Calculated properties

compound, space group, functional, result
Cu3Ag, No. 187, HSE06, average volume per atom 13.7 Å³/atom
V2TiReS8, Pmm2, PBEsol+SOC, density of states within about 0.4 eV of the Fermi energy 0.310 states/eV per atom; largest local spin magnetic moment μ_spin 0.763 μB; largest orbital moment magnitude on any atom 0.002 μB